Computed values

PBEsol on HSE06 geometries run on h-boron nitride in P63/mmc, No. 194, C on the B site paired with C on the B site, at the measured lattice, charge +1, spin 1/2, about C2v symmetry, nucleus: B with 3 N at 1.43 to 1.47 Å, 2.51 Å from the atom with the most spin, mean of 2 alike finished: isotropic ¹¹B hyperfine coupling a = -0.59 MHz, axial ¹¹B hyperfine coupling b (A∥ = a + 2b) = -1.02 MHz, quadrupole coupling eQVzz/h of ¹¹B = 3.21 MHz, net spin on the atom (in its Voronoi cell) = 0.022 electrons